Lu (0001)/cubic C (100) interface / r²SCAN+rVV10 with HSE06 band edges (remark: this method failed a lab check: a barrier's change between two metals on one substrate) / Schottky barrier to the conduction band: 4.11 eV / Schottky barrier to the valence band: 1.20 eV